{"formula": "MnFe2Pd4Ni5", "sg": "Pmm2", "xc": "DFT-LDA", "total magnetic moment per atom [μB per atom]": 1.15}
{"formula": "hcp aluminum", "sg": "P63/mmc", "case": "(0001) in-plane biaxial strain of +1%", "xc": "DFT (PBEsol)", "computed bandgap [eV]": 0.00, "experiment": "unstrained Al (phase not stated): band gap = 0 eV (a metal, no gap)"}
{"formula": "TaSi2CGe2", "sg": "P3m1", "xc": "DFT (PBE)", "density of electronic states g(E) within roughly 0.2 eV on either side of the Fermi level [states/eV per atom]": 0.353}
{"formula": "CrMnP2S6", "sg": "C2", "case": "+0.5% biaxial strain in the (001) plane", "xc": "rev-vdW-DF2", "highest spin magnetic moment among all atomic sites [μ_B]": 3.945, "E_strained − E_unstrained [meV per atom]": 0.364, "⟨σ_∥⟩ (tension positive) [GPa]": 0.753}
{"formula": "Pt3Ag2Cu7", "sg": "P-4m2", "xc": "PET-OMat-S (machine-learned potential)", "average volume per atom [Å^3/atom]": 13.8}
{"formula": "rock salt indium nitride", "sg": "Fm-3m", "case": "(001) in-plane biaxial strain of -1.5%", "xc": "DFT (PBEsol)", "ρ [g cm⁻³]": 8.653, "average distance from each atom to its closest neighbor [angstrom]": 2.290, "shortest In nearest-neighbour distance [angstrom]": 2.290, "longest In–X distance (X = first-shell neighbor) [angstrom]": 2.357, "lattice strain Δd/d_0 of the (001) planes [%]": 1.361, "experiment": "unstrained InN (hexagonal, P63mc): density = 6.88 g/cm³ (298 K)"}
{"formula": "titanium dioxide-II", "case": "uniaxially strained by +1% along [001]", "xc": "GFN1-xTB (tight binding)", "remark": "without LO-TO splitting", "maximum zone-center phonon frequency (no LO-TO splitting) [cm^-1]": 704, "experiment": "unstrained TiO2 (rutile, P42/mnm): highest zone-centre phonon = 826 cm⁻¹ (B2g, highest Raman-active mode)"}
{"formula": "Fe5Pt3Ni2", "sg": "P4/mmm", "xc": "SevenNet-0 (machine-learned potential)", "K_0 [GPa]": 193}
{"formula": "Cs2AgGaCl6", "sg": "P-3m1", "case": "+1.6% uniaxial strain along [0001]", "xc": "PW91", "remark": "doubtful", "hole effective mass (harmonic mean over directions) [mₑ]": 4.559}
{"formula": "In4Ga2N3As3", "sg": "Cm", "xc": "DFT (PBEsol)", "density of electronic states g(E) within roughly 0.4 eV on either side of the Fermi level [states/eV per atom]": 0.141}
{"formula": "SnO2", "sg": "P3121", "xc": "DFT (PBE)", "computed minimum direct energy gap [eV]": 1.882, "experiment": "SnO2 (P42/mnm): band gap = 3.6 eV (n-type)"}
{"formula": "ScBi2TiO6", "sg": "R3", "xc": "SevenNet-l3i5 (machine-learned potential)", "remark": "without LO-TO splitting", "maximum zone-center phonon frequency (no LO-TO splitting) [cm^-1]": 557}
{"formula": "NaCuInS3", "sg": "Imm2", "xc": "PBE+D4", "remark": "doubtful: the cell isn't fully relaxed", "density of electronic states g(E) within roughly 0.2 eV on either side of the Fermi level [states/eV per atom]": 0.411}
{"formula": "Ta2NbC3", "sg": "Immm", "case": "+5.4% shear deformation between [100] and [010]", "xc": "DFT-LDA", "density of electronic states g(E) within roughly 0.2 eV on either side of the Fermi level [states/eV per atom]": 0.308, "E_strained − E_unstrained [meV per atom]": 17.88, "shear stress τ [GPa]": 9.958}
{"formula": "ordered Hf0.25Ti0.75Si", "sg": "P21/m", "case": "uniaxially strained by -0.75% along [100]", "xc": "DFT (PBE)", "density of electronic states g(E) within roughly 0.4 eV on either side of the Fermi level [states/eV per atom]": 0.399, "E_strained − E_unstrained [meV per atom]": 0.750, "applied uniaxial stress (σ > 0 for tension) [GPa]": -2.031}
{"formula": "gallium nitride", "case": "(11-20) in-plane biaxial strain of +1.2%", "xc": "DFT (PBEsol)", "ε_s": 10.7, "experiment": "unstrained GaN (2H, P63mc): static permittivity = 9.9"}
{"formula": "Cd3S2Te", "sg": "P3m1", "xc": "DFT-LDA", "cell parameter a [angstrom]": 4.227, "lattice parameter c [angstrom]": 10.41, "ρ [g cm⁻³]": 5.451, "average distance from each atom to its closest neighbor [angstrom]": 2.542, "shortest Te nearest-neighbour distance [angstrom]": 2.716, "longest Te–X distance (X = first-shell neighbor) [angstrom]": 2.776}
{"formula": "NiSi2", "sg": "Fm-3m", "xc": "DFT (PBEsol)", "density of electronic states g(E) within roughly 0.2 eV on either side of the Fermi level [states/eV per atom]": 0.298, "average Fermi velocity [10⁵ m/s]": 6.648, "Voigt–Reuss–Hill shear modulus [GPa]": 52.25, "E_Hill [GPa]": 141.2, "elastic modulus C11 [GPa]": 198.6, "elastic modulus C12 [GPa]": 138.7}
{"formula": "scandium fluoride", "sg": "Pnma", "case": "same cell size and shape as YF3", "xc": "AM05", "computed bandgap [eV]": 5.37}
{"formula": "Al2NP", "sg": "P3m1", "xc": "PET-OMat-S (machine-learned potential)", "E_f [eV/atom]": -0.71}
{"formula": "C", "sg": "Fd-3m", "case": "+2.4% biaxial strain in the (001) plane", "xc": "vdW-DF-cx", "lowest ω_opt(Γ) (< 0 if imaginary) [cm^-1]": 1237}
{"formula": "ordered Nb0.25Ta0.75P", "sg": "Pm", "case": "uniaxially strained by -2.4% along [100]", "xc": "DFT (PBE)", "average volume per atom [Å^3/atom]": 16.1}
{"formula": "GeSiN2O", "sg": "Cm", "case": "uniaxially strained by +2.4% along [001]", "xc": "HSE06@PBE", "computed bandgap [eV]": 4.99}
{"formula": "CaHfAs2", "sg": "R-3m", "case": "(0001) in-plane biaxial strain of +1%", "xc": "rev-vdW-DF2", "computed bandgap [eV]": 0.00}
{"formula": "2H-gallium arsenide", "xc": "DFT-LDA", "lowest ω_opt(Γ) (< 0 if imaginary) [cm^-1]": 56.67}
{"formula": "Ta2O5", "sg": "Pmmn", "case": "-0.75% biaxial strain in the (100) plane", "xc": "DFT (PBE)", "electron effective mass [mₑ]": 0.42}
{"formula": "BaTi2HfO6", "sg": "P4/mmm", "case": "P = 8 GPa", "xc": "DFT (r2SCAN)", "change in cell volume [%]": -3.760}
{"formula": "Mg3Ti2O7", "sg": "Cmc21", "case": "(001) in-plane biaxial strain of +1.2%", "xc": "DFT (PBE)", "hole effective mass (harmonic mean over directions) [mₑ]": 1.047}
{"formula": "MgCu2", "sg": "Fd-3m", "case": "P = 5 GPa", "xc": "PW91", "computed bandgap [eV]": 0.00, "experiment": "MgCu2 (Fd-3m) at ambient pressure: band gap = 0 eV (metallic, no gap)"}
{"formula": "LuBiAl2O6", "sg": "P4/mmm", "case": "P = 7.5 GPa", "xc": "MACE-MPA-0+D3(BJ) (machine-learned potential)", "lowest ω_opt(Γ) (< 0 if imaginary) [cm^-1]": -257.7}
{"formula": "NbVN2", "sg": "Pmm2", "xc": "DFT (r2SCAN)", "E_f [eV/atom]": -1.31}
{"formula": "FeTaSe4", "case": "sheet, +3.6% uniaxial strain along a shortest lattice vector, other dimensions held", "xc": "DFT (PBE)", "electron work function [eV]": 4.85}